Formula & Space group & Theory & Remark & Formation enthalpy [eV per atom] \\
\hline
Al$_3$BiO$_6$ & R3 & DFT (PBE) & - & -2.37 \\
Heusler AlRu$_2$Ta & - & r2SCAN meta-GGA & - & -0.83 \\
Nb4SbAsBi2 & Pc & DFT (PBE) & doubtful: it includes the strain energy of another functional's geometry & -0.03 \\
magnesium zinc gallium nitride (Mg$_6$Zn$_2$GaN) & P4/mmm, no. 123 & PET-OMat-S (machine-learned potential) & - & 0.05 \\
SnVSSe$_3$ & Pm, no. 6 & DFT (PBE) & doubtful: it includes the strain energy of another functional's geometry & -0.52 \\
yttrium scandium aluminum nitride (YScAlN$_3$) & P3m1, no. 156 & MACE-MPA-0 (machine-learned potential) & - & -1.51 \\
strontium gadolinium aluminum phosphide (SrGd$_2$AlP$_3$) & Cmce, no. 64 & PBE+U & - & -1.03 \\
AlTaC2 & P3m1 & rSCAN & doubtful: it includes the strain energy of another functional's geometry & -0.12 \\
Cs2Pb2Br3I3 & Pmmm & PET-OMat-S (machine-learned potential) & - & -1.28 \\
YAl4N5 & Immm & DFT-LDA & doubtful: it includes the strain energy of another functional's geometry & -1.45 \\
CsRbAl2BrCl5 & Imm2 & DFT (PBEsol) & - & -1.52 \\
Zn$_2$Na$_2$CTe & Pmm2, no. 25 & DFT-LDA & doubtful: it includes the strain energy of another functional's geometry & 0.09 \\
GaIn$_2$P$_2$As & Imm2, no. 44 & MACE-MPA-0 (machine-learned potential) & - & -0.29 \\
Pb$_2$SSe & P3m1, no. 156 & DFT-LDA & - & -0.40 \\
Ge$_4$SeTe$_3$ & P4/mmm, no. 123 & DFT-LDA & doubtful: it includes the strain energy of another functional's geometry & -0.09 \\
SbAlPAs & P3m1, no. 156 & DFT (PBEsol) & - & -0.04 \\